1. I₆Rb₂Re [Fm3̄m, no. 225], (1 1 1) surface, 19.4 Å film: HSE12 (remark: not the ground state) net moment 0.33 μB/atom
2. Au₂Nb₅Zr [P4̄m2, no. 115]: OFR2 density of states within about 0.4 eV of the Fermi level 1.057 states/eV per atom, energy of mixing from Nb3Au and Zr3Au in the Pm-3n structure 1.820 meV/atom
3. MnRhCoSi [F-43m]: r2SCAN meta-GGA lattice constant a 5.796 Å
4. Cr₄TaTi [F4̄3m, no. 216], niobium incorporated on the titanium sublattice, 1 in 4: r2SCAN meta-GGA density of states within about 0.4 eV of the Fermi level 0.733 states/eV per atom
5. In₂Pt₃ [P6₃/mmc, no. 194], tin incorporated on the indium sublattice (site 1 of 3), 1 in 16: r²SCAN+rVV10 substitution energy 0.19 eV
6. In₃NP₂ [Cm, no. 8], neutral nitrogen-site vacancy (site 1 of 2), 36-atom cell, from the pure elements: r2SCAN meta-GGA defect formation energy 1.15 eV
7. Ga₄Pt₃SnSr₂ [P4̄m2, no. 115], calcium incorporated on the strontium sublattice, 1 in 8: DFT (PBEsol) density of states within about 0.4 eV of the Fermi level 0.456 states/eV per atom
8. As₂CuFeO₆ [R3, no. 146]: HSEsol (remark: doubtful: the cells may be in different spin or electronic states, so their differences needn't come from the stated change) largest spin moment on one atom 3.884 μB
9. ordered W₀.₅Mo₀.₅S₂, neutral sulfur-on-molybdenum antisite defect in a sheet, 24-atom cell: HSE06 hybrid DFT height between the outermost atoms 3.151 Å, mean outward shift of the defect site's first shell of neighbours 0.046 Å, largest shift of a host atom 0.091 Å
10. AsBa₂GaP [Pmmn, no. 59], (1 0 0) surface, 6.4 Å film: WC density of states within about 0.2 eV of the Fermi level 0.371 states/eV per atom
11. CMnN₂ [R3̄m, no. 166], sulfur incorporated on the nitrogen sublattice, 1 in 16: PBEsol+DMFT largest lasting moment of a d shell in the paramagnet 4.778 μB, largest instantaneous moment of a d shell 4.801 μB
12. Ni₂Si₂Zr [I4/mmm, no. 139], iron incorporated on the nickel sublattice, 1 in 10: DFT (PBEsol) density of states within about 0.4 eV of the Fermi level 0.606 states/eV per atom
13. Ga₆PdRu₅ [Immm, no. 71], (0 0 1) surface, 12.7 Å film: r²SCAN+rVV10+SOC density of states within about 0.2 eV of the Fermi level 0.805 states/eV per atom
14. B₂Mn₂Y [I4/mmm, no. 139], neutral manganese-site vacancy, 25-atom cell: HSE06 hybrid DFT density of states within about 0.4 eV of the Fermi level 0.281 states/eV per atom, spin polarisation near the Fermi level 7.76 %, net spin moment of the cell 20.11 μB, largest spin moment on one atom 3.053 μB
15. GeInNi [F4̄3m, no. 216], (1 1 0) surface, 8.4 Å film: r2SCAN meta-GGA mean distance to the nearest neighbour 2.501 Å, distance between the film's outermost nuclei 6.806 Å, shortest distance between two atoms 2.409 Å
16. Pd4Ni5 [I4/mmm]: DFT-LDA net moment 0.52 μB/atom